Y6ScGaN8 (C2/m) (-1% uniaxial strain along [001]) was studied in GGA-PBE, where its d<sub>max</sub> from Y to its first coordination shell equals 2.448 Å and its strain averaged over the two transverse directions equals 0.234 %.